First-principles data

Compound & Symmetry & System & Method & Result \\
\hline
orthorhombic AsBi$_2$Sb$_5$Ti$_4$ & Amm2 & +1.2% biaxial strain in the (010) plane & DFT-PBEsol & lowest optical phonon at the zone centre (negative if imaginary) 63.88 cm⁻¹ \\
orthorhombic ordered Ga$_{0.2}$Al$_{0.8}$N & Imm2 & +1% uniaxial strain along [100] & DFT-r2SCAN & lowest optical phonon at the zone centre (negative if imaginary) 166.3 cm⁻¹; mean lattice thermal conductivity at 300 K 110.2 W/(m K); mean lattice thermal conductivity at 300 K with a single isotope of each element 113.9 W/(m K) \\